{"compound": "B2 Ni1 O6 Sn1", "space_group": "R-3", "system": "T/K = 300", "method": "r²SCAN+U", "phonon frequency at 50% of cumulative κ_lat (grain size 100 nm) [cm-1]": 116, "phonon frequency at 90% of cumulative κ_lat (grain size 100 nm) [cm-1]": 274}
{"compound": "LuTiO3 perovskite", "system": "T/K = 300", "method": "r²SCAN+U", "phonon frequency at 50% of cumulative κ_lat (grain size 100 nm) [cm-1]": 77, "phonon frequency at 90% of cumulative κ_lat (grain size 100 nm) [cm-1]": 359}
{"compound": "Ba2 H6 Pt1", "space_group": "Cmce", "system": "T/K = 300", "method": "r2SCAN", "phonon frequency at 50% of cumulative κ_lat (grain size 100 nm) [cm-1]": 53, "phonon frequency at 90% of cumulative κ_lat (grain size 100 nm) [cm-1]": 96}
{"compound": "Co1 O7 P2 Zn1", "space_group": "P2_1/c", "system": "T/K = 600", "method": "r²SCAN+U", "phonon frequency at 50% of cumulative κ_lat (grain size 100 nm) [cm-1]": 67, "phonon frequency at 90% of cumulative κ_lat (grain size 100 nm) [cm-1]": 329}
{"compound": "Sr3Se2S", "space_group": "P-3m1", "system": "at 300 K", "method": "r²SCAN+rVV10", "phonon frequency at 50% of cumulative κ_lat (grain size 100 nm) [cm-1]": 79, "phonon frequency at 90% of cumulative κ_lat (grain size 100 nm) [cm-1]": 125}
{"compound": "Ca2 Cr1 N3", "space_group": "P-1", "system": "T/K = 300", "method": "r2SCAN", "phonon frequency at 50% of cumulative κ_lat (grain size 100 nm) [cm-1]": 102, "phonon frequency at 90% of cumulative κ_lat (grain size 100 nm) [cm-1]": 263}
{"compound": "F2 I2 O6 Sn1", "space_group": "P2_1", "system": "T/K = 300", "method": "r²SCAN+rVV10", "phonon frequency at 50% of cumulative κ_lat (grain size 100 nm) [cm-1]": 50, "phonon frequency at 90% of cumulative κ_lat (grain size 100 nm) [cm-1]": 211}
{"compound": "Cr1 Ga1 S3", "space_group": "Pnma", "system": "T/K = 300", "method": "r2SCAN", "phonon frequency at 50% of cumulative κ_lat (grain size 100 nm) [cm-1]": 85, "phonon frequency at 90% of cumulative κ_lat (grain size 100 nm) [cm-1]": 161}
{"compound": "Ti2Pt2AlSb", "space_group": "I-42d", "system": "at 300 K", "method": "r2SCAN", "phonon frequency at 50% of cumulative κ_lat (grain size 100 nm) [cm-1]": 67, "phonon frequency at 90% of cumulative κ_lat (grain size 100 nm) [cm-1]": 131}
{"compound": "gallium(III) telluride", "space_group": "I4_1md", "system": "T/K = 600", "method": "r²SCAN+rVV10", "phonon frequency at 50% of cumulative κ_lat (grain size 100 nm) [cm-1]": 29, "phonon frequency at 90% of cumulative κ_lat (grain size 100 nm) [cm-1]": 106}
{"compound": "Ca1 O9 V4", "space_group": "P4/n", "system": "T/K = 600", "method": "r²SCAN+U", "phonon frequency at 50% of cumulative κ_lat (grain size 100 nm) [cm-1]": 82, "phonon frequency at 90% of cumulative κ_lat (grain size 100 nm) [cm-1]": 436}
{"compound": "Au1 S3 Sc1 Sr1", "space_group": "P2_1/m", "system": "T/K = 600", "method": "r2SCAN", "phonon frequency at 50% of cumulative κ_lat (grain size 100 nm) [cm-1]": 62, "phonon frequency at 90% of cumulative κ_lat (grain size 100 nm) [cm-1]": 200}
{"compound": "Ge1 Na1 O5 Sb1", "space_group": "C2/c", "system": "T/K = 600", "method": "r2SCAN", "phonon frequency at 50% of cumulative κ_lat (grain size 100 nm) [cm-1]": 86, "phonon frequency at 90% of cumulative κ_lat (grain size 100 nm) [cm-1]": 403}
{"compound": "ordered GeTe0.5S0.5", "space_group": "P2_1/m", "system": "T/K = 300", "method": "r2SCAN", "phonon frequency at 50% of cumulative κ_lat (grain size 100 nm) [cm-1]": 51, "phonon frequency at 90% of cumulative κ_lat (grain size 100 nm) [cm-1]": 106}
{"compound": "As1 Ca2 Mg1 Sb1", "space_group": "Cmc2_1", "system": "T/K = 300", "method": "r²SCAN+rVV10", "phonon frequency at 50% of cumulative κ_lat (grain size 100 nm) [cm-1]": 60, "phonon frequency at 90% of cumulative κ_lat (grain size 100 nm) [cm-1]": 132}
{"compound": "Cr2 In1 Mn1 O6", "space_group": "P1", "system": "T/K = 300", "method": "r²SCAN+U", "phonon frequency at 50% of cumulative κ_lat (grain size 100 nm) [cm-1]": 96, "phonon frequency at 90% of cumulative κ_lat (grain size 100 nm) [cm-1]": 279}
{"compound": "CsMnBr3", "space_group": "P63/mmc", "system": "at 300 K", "method": "r²SCAN+U+rVV10", "phonon frequency at 50% of cumulative κ_lat (grain size 100 nm) [cm-1]": 51, "phonon frequency at 90% of cumulative κ_lat (grain size 100 nm) [cm-1]": 151}
{"compound": "F2 Mn1 Ni1 O2", "space_group": "P2/c", "system": "T/K = 300", "method": "r²SCAN+U", "phonon frequency at 50% of cumulative κ_lat (grain size 100 nm) [cm-1]": 124, "phonon frequency at 90% of cumulative κ_lat (grain size 100 nm) [cm-1]": 278}
{"compound": "Mg1 Mo2 O5", "space_group": "Cmcm", "system": "T/K = 300", "method": "r²SCAN+U", "phonon frequency at 50% of cumulative κ_lat (grain size 100 nm) [cm-1]": 96, "phonon frequency at 90% of cumulative κ_lat (grain size 100 nm) [cm-1]": 437}
{"compound": "Ir1 Mn1 O6 Sc1", "space_group": "P-31c", "system": "T/K = 600", "method": "r²SCAN+U", "phonon frequency at 50% of cumulative κ_lat (grain size 100 nm) [cm-1]": 90, "phonon frequency at 90% of cumulative κ_lat (grain size 100 nm) [cm-1]": 269}
{"compound": "Mg2TaN3", "space_group": "Cmc21", "system": "at 300 K", "method": "r2SCAN", "phonon frequency at 50% of cumulative κ_lat (grain size 100 nm) [cm-1]": 104, "phonon frequency at 90% of cumulative κ_lat (grain size 100 nm) [cm-1]": 277}
{"compound": "Ba2 Ge1 S10 Sb4", "space_group": "P4_2/mbc", "system": "T/K = 300", "method": "r²SCAN+rVV10", "phonon frequency at 50% of cumulative κ_lat (grain size 100 nm) [cm-1]": 26, "phonon frequency at 90% of cumulative κ_lat (grain size 100 nm) [cm-1]": 94}
{"compound": "Mn2 O9 Sr3 Ti1", "space_group": "P-3m1", "system": "T/K = 600", "method": "r²SCAN+U", "phonon frequency at 50% of cumulative κ_lat (grain size 100 nm) [cm-1]": 138, "phonon frequency at 90% of cumulative κ_lat (grain size 100 nm) [cm-1]": 380}
{"compound": "zinc oxide", "space_group": "P6_3mc", "system": "T/K = 300", "method": "r2SCAN", "phonon frequency at 50% of cumulative κ_lat (grain size 100 nm) [cm-1]": 106, "phonon frequency at 90% of cumulative κ_lat (grain size 100 nm) [cm-1]": 204}
{"compound": "β-tin tetraborate", "system": "T/K = 300", "method": "r2SCAN", "phonon frequency at 50% of cumulative κ_lat (grain size 100 nm) [cm-1]": 261, "phonon frequency at 90% of cumulative κ_lat (grain size 100 nm) [cm-1]": 550}
{"compound": "Ba2HfZrN4", "space_group": "P4mm", "system": "at 600 K", "method": "r2SCAN", "phonon frequency at 50% of cumulative κ_lat (grain size 100 nm) [cm-1]": 95, "phonon frequency at 90% of cumulative κ_lat (grain size 100 nm) [cm-1]": 502}
{"compound": "Mg1 O13 Te6", "space_group": "R-3", "system": "T/K = 300", "method": "r2SCAN", "phonon frequency at 50% of cumulative κ_lat (grain size 100 nm) [cm-1]": 36, "phonon frequency at 90% of cumulative κ_lat (grain size 100 nm) [cm-1]": 185}
{"compound": "MgGa2GeN4", "space_group": "I-42m", "system": "at 300 K", "method": "r2SCAN", "phonon frequency at 50% of cumulative κ_lat (grain size 100 nm) [cm-1]": 133, "phonon frequency at 90% of cumulative κ_lat (grain size 100 nm) [cm-1]": 241}
{"compound": "RbLuS2", "space_group": "R-3m", "system": "at 600 K", "method": "r²SCAN+rVV10", "phonon frequency at 50% of cumulative κ_lat (grain size 100 nm) [cm-1]": 63, "phonon frequency at 90% of cumulative κ_lat (grain size 100 nm) [cm-1]": 116}
{"compound": "Ba2MgReN4", "space_group": "P21/m", "system": "at 300 K", "method": "r2SCAN", "phonon frequency at 50% of cumulative κ_lat (grain size 100 nm) [cm-1]": 58, "phonon frequency at 90% of cumulative κ_lat (grain size 100 nm) [cm-1]": 145}
{"compound": "Cr1 Mn1 O8 Sb2", "space_group": "Cmmm", "system": "T/K = 600", "method": "r²SCAN+U", "phonon frequency at 50% of cumulative κ_lat (grain size 100 nm) [cm-1]": 134, "phonon frequency at 90% of cumulative κ_lat (grain size 100 nm) [cm-1]": 319}
{"compound": "Cu2 S3 Si1 Te1 Zn1", "space_group": "Cm", "system": "T/K = 600", "method": "r2SCAN", "phonon frequency at 50% of cumulative κ_lat (grain size 100 nm) [cm-1]": 43, "phonon frequency at 90% of cumulative κ_lat (grain size 100 nm) [cm-1]": 78}